First-principles data

When atomic fluorine adsorbed on Al-terminated Ni₂Al₃(101̄1) is calculated with rev-vdW-DF2, the shortest adsorbate-to-substrate F–Al bond distance is 1.92 Å.
When RuH₂(PF₃)₄ adsorbed on the Al-terminated RuAl(100) surface pre-covered by 13.6 H nm⁻² (surface cell area 1.61 nm²) is calculated with rev-vdW-DF2 (remark: an adsorbed state may be short-lived; it may split as it lands), the shortest adsorbate-to-substrate F–Al bond distance is 2.27 Å, the d_max(Ru-P) within the adsorbate is 2.27 Å, the d_max(F-P) within the adsorbate is 1.62 Å and the d_max(Ru-H) within the adsorbate is 1.71 Å.